Calculated properties

crystal; symmetry; system; experiment; functional; remark; result
Ta₂TiO₆; P4₂/mnm; -; -; derived from Berry phases for the Born charges (r2SCAN+U); -; largest principal component of the Born dynamical charge on tantalum 9.71 e
V₂NaTe₄; C2/m; -; -; PBEsol; -; bulk modulus K 35 GPa
Ga₈In₄Zn₂Li₆Se₁₂S₅; P-3m1; -; -; r2SCAN; -; calculated Kane parameter Ep for the transition across the lowest direct bandgap 1.65 eV
CaMnO3; Pnma; -; linear thermal expansion coefficient 17.5 10⁻⁶/K; r2SCAN+U; -; "mean linear CTE at room temperature (r2SCAN+U, full QHA) 8.7 10⁻⁶/K; absolute ratio of negative- to positive-Grüneisen mode contributions to thermal expansion at room temperature, calculated with r²SCAN+U 0.00 %"
TlGeTe₂; P2₁/c; -; -; Slack's formula on r2SCAN+rVV10's elastic constants; -; lattice thermal conductivity at room temperature from the Slack model 0.2 W/(m·K)
CsRu(CN)3; R3m; -; -; r2SCAN+rVV10; -; ΔEf -0.3 eV/atom
(131) Zr₃HfMg₂N₆ surface; C2/m; -; -; r2SCAN; -; surface energy σ 1.4 J/m²
W₂PbO₆; Fm-3m; -; -; r2SCAN; -; "lowest principal value of ρe-ph at room temperature from the r2SCAN functional 10.02 uOhm cm; resistivity anisotropy ρ_max/ρ_min (r2SCAN) 1.00; phonon-limited resistivity at 77 K from the Ziman formula (r2SCAN) 0.89 uOhm cm; r2SCAN phonon-limited TCR at room temperature 0.492 % per K; Drude transport lifetime τtr at room temperature 18.1 fs; r2SCAN plasma frequency 5.20 eV"
SnTi₂Ra₃O₉; P-3m1; start: r²SCAN, carriers: holes; -; G0W0 from r2SCAN; -; "assured hole DOS mass mdh from single-shot GW 1.42 m₀; hole Fermi-surface complexity factor from one-shot GW 1.2; assured hole complexity factor (G0W0) 1.2"
ThBa₆O₈; Fm-3m; temperature: 300; -; r2SCAN; -; lattice thermal conductivity along the c axis at room temperature (BTE, r2SCAN) 1.61 W/(m·K)
Hf5Mo3O; P4/mmm; -; -; PBEsol; -; "mass density 13.09 g/cm3; energy above the convex hull of competing phases 143 meV/atom; density of states at the Fermi level 1.23 per eV per atom"
Ga₇AsN₈; Cmc2₁; carriers: electrons; -; HSE06; or more; HSE06 electron effective mass along the heaviest direction 50 m₀
BiGaO4; Cmmm; -; -; r2SCAN, with independent particles; -; "k_film(193 nm) 0.61; film refractive index at 193 nm 1.98; film thickness required to reach an optical density of 3 at 193 nm 174 nm"
Sc₂NS; Fd-3m; -; -; r2SCAN; -; ΔEf -2.1 eV/atom
Pd₄Ni₄Co; I4/mmm; -; -; r2SCAN; -; ΔEf 0.0 eV/atom
PtMn₂O₆; Pbcn; double counting: following, bands: pbesol, kelvin: 600, wavelength: 633; -; PBEsol+DMFT at 600 K with no U on the anions; -; "calculated paramagnetic bandgap Eg in the dynamical mean-field theory optics calculation 1.0 eV; R(633 nm) from DMFT 35 %; DMFT-calculated linear absorption coefficient for 633 nm light 22.2 per μm; photon energy at which an insulator's DMFT absorption coefficient reaches 5 μm⁻¹ 1.3 eV; fraction of incident solar energy absorbed by the 200 nm insulating layer in DMFT 75 %"
SmPd5Ag2; I4/mmm; -; -; PBEsol; -; ρ(300 K) for 8 nm × 8 nm wire 30.5 uOhm cm
HfCl2; P63/mmc; temperature: 300; -; HSE06+D3; -; κL,c (300 K, BTE, HSE06) 2.58 W/(m·K)
Ta₃C₂; R-3m; -; -; r2SCAN+rVV10; -; "plasma frequency anisotropy ωp,mid/ωp,max along the principal axes 0.70; solar-weighted absorptance of a planar surface 42 %; daylight transmittance at a film thickness of 10 nm 22 %; plasmonic quality factor −ε1/ε2 at 633 nm 0.00; reflectivity at 633 nm 56 %; reflectivity difference ΔR between polarisations at λ = 633 nm 3 points"
ordered BeTe₀.₈Se₀.₂; R3m; temperature: 300; -; Boltzmann equation in r2SCAN+rVV10; -; "average κ_lat (r2SCAN+vdW, 300 K) 46.8 W/(m·K); smallest principal value of the lattice thermal conductivity tensor at room temperature from the Boltzmann transport equation with r²SCAN 35.04 W/(m·K); anisotropy factor κ_lat(max)/κ_lat(min) at room temperature from the BTE with the r2SCAN meta-GGA 1.51; mean ratio of phonon line width to phonon frequency at room temperature (DFT-BTE, r2SCAN) 0.39 %; wave-like tunneling fraction of the lattice thermal conductivity at room temperature from the Boltzmann transport equation with r2SCAN 0.28 %"
(311) PdHfGe surface; F-43m; -; -; r2SCAN; may be polar; surface energy σ 2.0 J/m²
Li3N; P6/mmm; -; density 1.27 g/cm³ (hexagonal, 298 K); r2SCAN; -; "mass density 1.31 g/cm3; energy above the convex hull of competing phases -256 meV/atom"
Sn2GeSi; I-42d; (100) surface; -; r2SCAN; -; ionization energy 4.9 eV
CdAg₂GeTe₄; Pc; -; -; r2SCAN; -; bulk modulus K 42 GPa